vacancy-mediated diffusion of substitutional P paired with a vacancy on the Rh sublattice along the Σ3 (111)[1-10] symmetric tilt boundary of CsCl-type RhAl was studied in r²SCAN (remark: not checked against measurements), where its point-defect segregation energy from bulk RhAl (negative if exothermic) equals -2.47 eV.